Simulation summary

| compound | case | theory | remark | result |
|---|---|---|---|---|
| a-GaZnO (Ga:Zn = 1:1) | O atom (bonded to 2 Ga and 1 Zn at 1.86 to 1.96 Å), quenched sample no. 7, free of defects | r2SCAN with semicore states | such values missed their lab check; a learned potential made the glass | quadrupole coupling C_Q of ¹⁷O 5.33 MHz |
| interstitial B in amorphous NbN | relaxed from the largest voids, site-averaged | PBEsol on r2SCAN geometries | the same calculation in r2SCAN missed its lab check; a learned potential made the glass; single hops understate the barrier to diffusion | barrier of the easiest single hop 1.36 eV; solution energy at the easiest hop's saddle (against bulk B) 1.51 eV |